DFT results

Crystal; Symmetry; System; Theory; Remark; Calculated E_gap [eV]; lab value
Zn7Hg7GdLiSe8S8; Cm, monoclinic; -; HSE06; -; 1.34; -
Zn15Sn8GeSi8P32; P-4; -; r2SCANh; -; 0.29; -
BeZnCd2Se4; I-4, tetragonal; -; HSE06; -; 2.32; -
K2SbOF5; P31; -; an optimally tuned hybrid with spin-orbit coupling; -; 7.07; -
ZrZnK2SeS3; Cm, monoclinic; -; HSE06; -; 1.79; -
Mg34SiTe36; Pm, monoclinic; -; r2SCAN+rVV10; -; 1.22; -
NbB3O7; Cmm2, orthorhombic; -; HSE06; -; 4.26; -
AlGaCaSiN4; P3_1, trigonal; -; HSE06; -; 4.25; -
TaAsO4; Pmna, orthorhombic; -; HSE06; -; 3.77; -
cubic CdO2; -; -; HSE06; -; 3.06; -
CoS; R3m, rhombohedral; -; r²SCAN; -; 0.00; -
WLiO3; P-1, triclinic; -; HSE06; -; 2.22; -
Ge23N32Te; R-3m, rhombohedral; spin-restricted; r2SCANh; -; 1.04; -
PtPdSe2; P2_1/c, monoclinic; -; HSE06; -; 1.07; -
Ni6Al2O9; P-31m; -; HSE06; -; 5.01; -
γ-CuBr; F-43m; -; HSE06; -; 2.22; band gap = 2.98 eV (zincblende)
CdZnPBr; I212121; -; DD-r2SCANH with spin-orbit coupling; -; 2.73; -
Sm(HSeO3)(SeO3)·2H2O; P2_12_12_1, orthorhombic; -; HSE06; 4f levels left out; 6.00; -
RuTeS; P2_1/c, monoclinic; -; DD-r2SCANH with spin-orbit coupling; -; 1.28; -
CuNa2Rb3Sb2; R-3m, rhombohedral; -; HSE06; -; 1.46; -
Ni15Mg8CuO24; Cmm2, orthorhombic; -; r2SCAN+U; -; 0.42; -
SiNF; P-3m1, trigonal; -; DD-RSH-CAM; -; 6.04; -
BeZnO2; Ia-3d, cubic; -; HSE06; -; 3.97; -
MnY4S7; Cm, monoclinic; -; HSE06; -; 1.79; -
BiSiS3; R-3, rhombohedral; -; HSE06; -; 1.60; -
Ir2ReTa; Pmm2, orthorhombic; -; r²SCAN; -; 0.00; -
Mo3N4; R-3m; -; r2SCAN+rVV10; -; 0.00; -
OsTeS; P2_13, cubic; -; r2SCAN+rVV10; -; 0.31; -
Zn14AuHf13O42; P1; -; HSE06; -; 2.05; -
BiAl8Zn8As7S8; Cm, monoclinic; -; r2SCANh; -; 1.56; -
Gd3SiO5N; Cmc2_1, orthorhombic; -; r²SCAN; -; 3.98; -
SrSO4; I4_1/amd, tetragonal; -; HSE06; -; 7.59; -